First-principles data

Q: What does r2SCAN+rVV10 give for a 3-atom Mn cluster on the bare m-HfO$_2$($\bar{1}$11) surface (lowest in energy among the heaped or upright isomers)?
A: The d$_{min}$(Mn-Mn) in the cluster is 2.49 Å, the shortest bond length to surface O is 1.97 Å, the overall charge state of the cluster from Bader charge analysis is 0.62 e, the Hirshfeld net spin population N↑ − N↓ of the cluster is 3.3 μ_B and the cluster adhesion energy referenced to the unrelaxed gas-phase cluster in its supported shape (positive means bound) is 3.26 eV.

Q: What does RPBE//rev-vdW-DF2 give for the reaction cyclo[CH(SiH)CHCHCHCH]* → cyclo[CH(Si)CHCHCHCH]* + H* on Ni/Si-terminated NiSi(111) (remark: the saddle is mainly another motion than the bond's breaking)?
A: The activation energy (E$_a$) relative to the adsorbed reactant state is 0.51 eV.

Task: estimate the rev-vdW-DF2 result for the band of the Ge-O stretch of OH bonded to Ge (one mode per cell) at the reacting site before the step O-H* + MoO2Cl2 → O-MoO2Cl* + HCl on OH/H-terminated Ge(100)-(2×1) (one of each per dimer, all OH on the same side of the dimer row) (slab model with a cell area of 1.3 nm²).
Answer: harmonic vibrational frequency 610 cm^-1

Q: What does HISS give for a silicon dangling bond with three silicon neighbors after hydrogen addition, close to the interface of Al$_2$O$_3$ with Si(001) (distance from interface 1 0.9 Å, within Si, upper (001) face adjoining Al$_2$O$_3$) (remark: one site in one model; a lower structure may be missing; the same calculation in HSE06 missed its lab check)?
A: The binding energy with respect to atomic H (positive = exothermic binding), q = 0 → 0 is 3.24 eV, the binding energy relative to an isolated H atom with the Fermi level at the Si valence band maximum (positive = bound) is 3.06 eV, the binding energy relative to an isolated H atom with the Fermi level at Si midgap (positive = bound) is 3.24 eV and the hydrogen binding energy referenced to the free atom for a Fermi level at the silicon conduction band edge (positive when bound) is 2.70 eV.

Q: What does RPBE on rescaled r2SCAN geometries give for a freestanding nanowire (growth direction [110], diameter 1.98 nm) of Al (aluminum) in No. 225 (55-atom repeat unit, axial transport at 300 K) (remark: not checked against measurements)?
A: The Sharvin conductance is 39.1 G₀, the conductance per unit cross-section in the ballistic limit is 0.944 ×10¹⁵ S/m², the ballistic conductance per unit area relative to bulk is 0.655 and the conductivity normalised by its bulk value at the same constant τ is 0.432.

Q: What does rev-vdW-DF2 give for the reaction Mo((CH3)3CN)2(N(CH3)2)2* → Mo((CH3)3CN)2(CH3NCH2)(N(CH3)2)* + H* on Mo/N-terminated β-Mo2N(001) (remark: this method missed its lab check; the program warned about an electronic state)?
A: The activation energy (E$_a$) relative to the adsorbed reactant state is 0.81 eV and the TS energy vs. gas-phase reactant is -4.65 eV.

Task: estimate the B2GP-PLYP-D3(BJ)//ωB97X-D3(BJ) result for the gas-phase ion-pair formation e⁻ + ZrCl2(NEtMe) → ZrCl(NEtMe)⁺ (rearranged) + Cl⁻ + e⁻ (remark: not checked against measurements).
Answer: 0 K thermochemical threshold energy 7.71 eV

Task: estimate the scalar-relativistic r2SCAN result for the isolated neutral Mo–Hf diatomic system (pair potential normalized to the Coulomb repulsion of the bare nuclei, lowest electronic state obtained) (remark: not checked against measurements).
Answer: screening function at r = 0.35 Å 0.0814, screening function at r = 0.4 Å 0.0637, screening function at r = 0.45 Å 0.0502, screening function at r = 0.5 Å 0.0393, screening function at r = 0.6 Å 0.0246 and screening function at r = 0.7 Å 0.0162

Q: What does optB88-vdW//r2SCAN+rVV10 give for the reaction O-H* + MoCl5 → O-MoCl4* + HCl at a full inhibitor layer of aniline (bound by aniline + OH* → C6H6N* + H2O; 4.5 per nm²), less one molecule per cell, on non-crystalline Al$_2$O$_3$ with 7.2 surface OH groups per square nanometer (1.11 nm² periodic slab model) (remark: not checked against measurements; a surface atom is drawn up, over an unknown barrier; an unconfirmed saddle; one patch of a glass that a learned potential made; the slab has a lower form)?
A: The energy of the transition state with respect to the separated reactants is 1.03 eV, the activation barrier relative to the adsorbed state is 1.88 eV and the inhibitor-induced shift in transition-state energy (inhibited minus uninhibited surface, each at its best site) is 2.26 eV.

Task: estimate the r2SCAN+rVV10//rev-vdW-DF2 result for BHOC(CH$_3$)(CHC(CH$_3$)(O))* → BH* + acac* on Mo(321) (acac: acetylacetonate) (remark: the same calculation in rev-vdW-DF2 missed its lab check).
Answer: activation energy (E$_a$) relative to the adsorbed reactant state 0.37 eV

Task: estimate the HISS result for self-trapped holes (a peroxide at charge +2) in amorphous In-Ga-Zn oxide (In:Ga:Zn = 3:1:1) (mean over sites at the top of the valence band, Fermi level at the conduction band minimum, against the perfect film) (remark: a learned potential made the glass; not checked against measurements, and a related check on crystals missed).
Answer: E^f (q = +2) 3.66 eV

Q: What does ωB97M-V/C-PCM//B3LYP-D4 give for the aqueous cleavage of the In-O bond of In(OH)2(H2O)-OSn(OH)3 (a cluster model of an oxide of In, Ga, Zn or Sn, such as IGZO or ITO) by HF2⁻ (3 further explicit waters, etchant at 1 mol/L, a path on which the metal first binds the new group) (remark: this method missed its lab check; in ωB97M-V/SMD it lies below a neighboring minimum, so is no barrier from that side; includes the metal's uptake of water; the metal may hold too few waters; forms with a further bridge, which can be much lower, were left out)?
A: The free energy at 25 °C of the third activated complex (cleavage of the In-O bond) with the separated reactants taken as zero is -102.5 kJ mol⁻¹.

Q: What does DFT (PBEsol) give for randomly located silicon vacancy defects (V_Si) in ZrSi (zirconium monosilicide) in No. 63 (defect-to-lattice-site ratio 6.2:100, corresponding to 12% of the silicon positions)?
A: The typical nearest-neighbor distance d(Si–Si) is 2.42 Å, the typical interatomic distance from silicon to the closest zirconium atom is 2.70 Å and the typical nearest-neighbor distance d(Zr–Zr) is 3.32 Å.

Q: What does r2SCAN with HSE06 band edges + a polaron self-interaction correction give for aluminum-site sodium in ordered Sc$_{0.125}$Al$_{0.875}$N in No. 8 (ordered alloy, 2a site coordinated by 4 N at an average distance of 1.91 Å, under the growth conditions most favorable for this defect, Δμ_Na = 0 eV and Δμ_Al = -2.23 eV relative to the elemental phases) (remark: a lower state may be missing; the host itself is unstable; the chemical potentials are unsure; not converged with the cell's size; not checked against measurements)?
A: The defect formation energy at the valence band maximum (q = -1) is 6.03 eV.

Task: estimate the scalar-relativistic MP2 result for an isolated pair of neutral C and Lu atoms (lowest electronic state found, head-on collision, by centre-of-mass energy) (remark: not checked against measurements; less sure, as one determinant describes the pair poorly).
Answer: distance of closest approach at 3 eV 1.379 Å and distance of closest approach at 10 eV 1.228 Å

Task: estimate the transition-state theory on r2SCAN+rVV10 result for a single Ir adatom at a B step (with a triangular microfacet), with Cu in every second site of its edge, of Ir(111) (remark: this method missed its lab check on barriers; the adatom is metastable, as it's lower once it enters or rearranges the surface; the added element's arrangement is assumed; the prefactor is assumed, and may be tenfold off).
Answer: exchange-mediated step-descent rate per path, 25 °C 3200 s⁻¹, exchange-mediated step-descent rate per path, 100 °C 190000 s⁻¹, exchange-mediated step-descent rate per path, 250 °C 2.1e+07 s⁻¹ and exchange-mediated step-descent rate per path, 400 °C 2.8e+08 s⁻¹